Computed values

Crystal  Method  Energy from the start [eV]
HfO2: the (−111) surface of monoclinic HfO2 with 2 F and 2 H added, and 1 O removed, structure 64a9ac  DFT (r2SCAN)  -3.13
Si: silicon with 1 N and 2 Si added, structure b1c97a  DFT (r2SCAN)  -0.18
ZrO2: monoclinic ZrO2 with 2 Cl and 1 F added, and 2 O removed, in charge state +1, structure d01b66  Ours   (PBEsol)  -1.60
BN: monolayer hexagonal BN with 1 B, 1 F and 1 O added, and 2 N removed, structure 1c9273  Ours   (PBEsol)  -0.38
Al2O3: α-Al2O3 with 1 N added and 3 O removed, in charge state +1, structure 2448a5  Ours   (PBEsol)  0.08
MgO: MgO with 1 C, 2 O, 1 Ti and 1 H added, and 1 Mg removed, in charge state +1, structure dd87c3  Ours   (PBEsol)  -0.29
Ge: the Ge(001) surface with 3 O and 2 H added, structure cc2a71  DFT (r2SCAN)  -3.24
SiC: 4H-SiC with 3 Cl and 1 Si added, in charge state +2, structure e10ee6  Ours   (PBEsol)  -2.45
WSe2: monolayer WSe2 with 1 Au, 1 F and 2 W added, and 3 Se removed, structure 6db93f  Ours   (PBEsol)  -4.39
GaN: GaN with 1 Al and 2 H added, and 1 Ga removed, in charge state +2, structure b83d3d  Ours   (PBEsol)  -0.18
SiO2: α-quartz with 2 C, 1 N and 1 H added, and 2 Si removed, structure ff522c  Ours   (PBEsol)  -0.35
Ru: the Ru(0001) surface with 4 N added, structure b5dd9d  DFT (r2SCAN)  -0.87
MoS2: monolayer MoS2 with 1 H added and 3 Mo removed, structure 6d1972  DFT (r2SCAN)  -2.87
TiN: the TiN(001) surface with 1 O and 2 H added, and 1 Ti removed, structure 1d5160  Ours   (PBEsol)  -0.03
Cu: the Cu(111) surface with 3 O and 3 H added, structure 906ac7  DFT (r2SCAN)  -0.33